Simulation summary

[r2SCAN-D4//ωB97X-D3(BJ)] gas-phase reaction TiCl4 + Si(CH3)(OSiH3)3 → Ti(CH3)Cl3 + SiCl(OSiH3)3, second reactant: a molecular model of a methyl; surface modeled: a low-k organosilicate (remark: not checked against measurements; another of the model's groups binds in the highest saddle, which may lie too low): activation enthalpy at 298 K (from separated reactants, singlet path) = 163.4 kJ/mol
[ωB97M-V//PBE0-D3(BJ)] the gas-phase reaction InEt2(hmds) + NH3 → InEt(NH2)(hmds) + C2H6, hmds: bis(trimethylsilyl)amido (remark: not checked against measurements; the barrier from the reactants' complex may be much higher): activation enthalpy at 298 K (one step, from separated reactants) = 83.6 kJ/mol, Gibbs energy of activation at 298 K and 1 bar (one step, from separated reactants) = 133 kJ/mol, Gibbs energy of activation at 500 K and 1 bar (one step, from separated reactants) = 165 kJ/mol, Gibbs energy of activation at 700 K and 1 bar (one step, from separated reactants) = 197 kJ/mol
[PBE0-D3(BJ)] gas-phase reaction Bi(OEt)3 → BiH(OEt)2 + MeCHO (remark: not checked against measurements): activation enthalpy at 298 K (one step) = 144.7 kJ/mol, activation entropy at 298 K and 1 bar (one step) = -12 J/(mol K)
[PBE0-D3(BJ)] gas-phase reaction B(vinyl)Cl2 → BHCl2 + C2H2 (remark: not checked against measurements): activation enthalpy at 298 K (one step) = 247.3 kJ/mol, activation entropy at 298 K and 1 bar (one step) = -6 J/(mol K)
[PBE0-D3(BJ)] gas-phase reaction MoBr5 + SiH4 → MoHBr4 + SiH3Br (remark: not checked against measurements): activation enthalpy at 298 K (one step, from separated reactants) = 40.2 kJ/mol, activation entropy at 298 K and 1 bar (one step, from separated reactants) = -151 J/(mol K)
[PBE0-D3(BJ)//ωB97X-D3(BJ)] gas-phase ligand exchange Mo(N(CH3)2)4 + SiH2Cl2 → Mo(N(CH3)2)3Cl + SiH2ClN(CH3)2 (remark: not checked against measurements): activation enthalpy at 298 K (from separated reactants, singlet path) = 26.2 kJ/mol
[ωB97M-V//ωB97X-D3(BJ)] gas-phase reaction Si(CH3)2(N(CH3)2)2 + HOSiH2OSiH2OH → Si(CH3)2(N(CH3)2)(OSiH2OSiH2OH) + HN(CH3)2, path: proton relay through the neighboring OH; second reactant: a molecular model of a pair of neighbouring silanols; surface modeled: silica (remark: not checked against measurements; the direct proton transfer may be lower; a far lower saddle may exist): activation enthalpy at 298 K (from separated reactants, singlet path) = 62.0 kJ/mol
[r2SCAN-D4//PBE0-D3(BJ)] the gas-phase reaction GeH3(OMe) → GeH4 + HCHO (remark: not checked against measurements; a structure keeps a stray imaginary mode): activation enthalpy at 298 K (one step) = 266.4 kJ/mol